formula & space group & functional & remark & S-wave velocity of the polycrystalline material [km/s] & elastic Debye temperature θ$_{D}$ [K] \\
\hline
CaMg$_{3}$Se$_{4}$ & Pm-3m, cubic & PET-OMAD-S (machine-learned potential) & - & 3.070 & 363.6 \\
SrRuCdH$_{6}$ & Cm, monoclinic & DFT (PBEsol) & doubtful: it relaxed to a cell whose proportions differ from the given one's by over 8% & 2.242 & 335.4 \\
HfV$_{2}$Al$_{2}$In$_{2}$ & Imm2, orthorhombic & PET-OMat-S (machine-learned potential) & - & 2.901 & 367.8 \\
ordered Ta$_{2.5}$Nb$_{1.5}$Au & Amm2, orthorhombic & PET-OMat-S (machine-learned potential) & - & 1.708 & 219.0 \\
BeHg$_{2}$ZnTe$_{4}$ & Pmm2, orthorhombic & DFT (PBEsol) & - & 1.697 & 183.3 \\
Y2Pt2Ni & Immm & DFT (PBEsol) & - & 1.715 & 215.3 \\
Zr$_{5}$Sn$_{3}$O$_{16}$ & P1, triclinic & MACE-MPA-0 (machine-learned potential) & - & 3.692 & 542.5 \\
CdHg$_{2}$In$_{3}$Sb$_{3}$S$_{3}$ & Cm, monoclinic & DFT (PBEsol) & - & 1.664 & 178.8 \\
MgHg$_{2}$Cd$_{3}$S$_{3}$Te$_{3}$ & P31m, trigonal & DFT (LDA) & - & 1.536 & 169.7 \\
La$_{2}$PtCu & Amm2, orthorhombic & hybrid DFT (HSE06) & - & 1.268 & 144.9 \\
ordered LuTa$_{0.5}$Nb$_{0.5}$Se$_{4}$ & C2, monoclinic & PET-OMat-S (machine-learned potential) & - & 1.883 & 216.1 \\
AlGaNP & P1, triclinic & PET-MAD-S 1.6+D3(BJ) (machine-learned potential) & - & 4.151 & 557.5 \\